Computed values

Calculations on monoclinic manganese thiophosphate (C2/m) (under biaxial strain of +2% in the (001) plane) with LDA yield a magnetization M of 0.00 Bohr magnetons per atom.
With BLYP, we obtain for rhombohedral SnMnCl₆ (R3) (under biaxial strain of +2% in the (0001) plane) a magnetization M of 0.62 Bohr magnetons per atom.
Calculations on trigonal PdCo (P3m1) (under biaxial strain of -1% in the (11-20) plane) with PBE yield a magnetization M of 1.05 Bohr magnetons per atom. In the lab, unstrained PdCo (phase not stated) shows a saturation moment per atom of 1.16 μB.
With HSE06, we obtain for TaMo3S5Se3 (P3m1) (+2% biaxial strain in the (0001) plane) a magnetization M of 0.00 Bohr magnetons per atom.
Calculations on Fe3Co3Cd2C2 (P4mm) with PBE yield a magnetization M of 0.55 Bohr magnetons per atom.
With PBEsol, we obtain for monoclinic RuPt₂CoSi₄ (Pm) (under 3 GPa) a magnetization M of 0.01 Bohr magnetons per atom.
Calculations on a sheet of VSe2 (+1% biaxial strain in its plane) with r2SCAN (remark: not the ground state; doubtful) yield a magnetization M of 0.36 Bohr magnetons per atom.
With LDA, we obtain for LiV2O4 (Fd-3m) a magnetization M of 0.31 Bohr magnetons per atom.
Calculations on tetragonal Fe₂Li₂PAs (P4mm) (alternating spin-up and spin-down (110) planes) with LAK yield a magnetization M of 0.00 Bohr magnetons per atom.
Calculations on FeNiSn2 (P6/mmm) (at 12 GPa) with PBEsol yield a magnetization M of 0.37 Bohr magnetons per atom.
With PBE, we obtain for VFeC (P3m1) (at 4 GPa) a magnetization M of 0.35 Bohr magnetons per atom.
With r2SCAN, we obtain for Ag8VO6 (P63cm) a magnetization M of 0.00 Bohr magnetons per atom.
With PBEsol, we obtain for monoclinic Mn₂SeTe (Cm) ((010) biaxial strain, ε∥ = +2%, ε⊥ = 0) a magnetization M of 0.00 Bohr magnetons per atom.
Calculations on rhombohedral CuNiCo₂ (R3m) with r2SCAN yield a magnetization M of 1.04 Bohr magnetons per atom.
Calculations on α-VSO₅ (FM) with B3LYP yield a magnetization M of 0.14 Bohr magnetons per atom.
Calculations on cubic VCr₄CuS₈ (F-43m) with BLYP (remark: not the ground state) yield a magnetization M of 0.71 Bohr magnetons per atom.
With PBEsol, we obtain for trigonal V₂HfO₆ (P-3m1) a magnetization M of 0.22 Bohr magnetons per atom.
Calculations on tetragonal dimanganese antimonide (P4/nmm) with LDA (remark: not the ground state) yield a magnetization M of 1.77 Bohr magnetons per atom. In experiments on it, the saturation moment per atom is 0.624 μB (Cu2Sb (C38) type, extrapolated to 0 K, magnetization).
With mBJ, we obtain for rhombohedral FeBi₂ScO₆ (R3) (under biaxial strain of +1% in the (0001) plane) a magnetization M of 0.50 Bohr magnetons per atom.
With PBE, we obtain for orthorhombic TiCsOSe (Pmm2) a magnetization M of 0.22 Bohr magnetons per atom.
With PBE+U, we obtain for Tl4MnO4 (P-1) a magnetization M of 0.00 Bohr magnetons per atom.
Calculations on orthorhombic Ni₃CoFe₃ (Imm2) with PBEsol yield a magnetization M of 1.56 Bohr magnetons per atom.
With PBE+U, we obtain for orthorhombic V₂Pb₃O₇ (Ccce) a magnetization M of 0.00 Bohr magnetons per atom.
With PBEsol, we obtain for CrSi (P63/mmc) (spins ferromagnetic) a magnetization M of 0.91 Bohr magnetons per atom.
With r2SCAN, we obtain for Ru5Co (P-3m1) a magnetization M of 0.27 Bohr magnetons per atom.
With PBE+D3(BJ), we obtain for Hf3ReS4Se4 (P3m1) (at 4 GPa) a magnetization M of 0.02 Bohr magnetons per atom.
With rSCAN, we obtain for Cs3CoBr5 (I4/mcm) (+2% biaxial strain in the (001) plane, other dimensions held) a magnetization M of 0.33 Bohr magnetons per atom.
With LDA, we obtain for VMoS4 (P-6m2) a magnetization M of 0.00 Bohr magnetons per atom.
Calculations on Cu3Au-type Pd₃Mn with LDA yield a magnetization M of 1.12 Bohr magnetons per atom.
Calculations on tetragonal PtCoFeTi (P4mm) with PBE yield a magnetization M of 0.84 Bohr magnetons per atom.
Calculations on hexagonal Sn₆Mn₆Mg (P6/mmm) (under biaxial strain of +1% in the (0001) plane) with PBEsol yield a magnetization M of 1.02 Bohr magnetons per atom.
With PBEsol, we obtain for TiTa8AlC6 (P-6m2) a magnetization M of 0.03 Bohr magnetons per atom.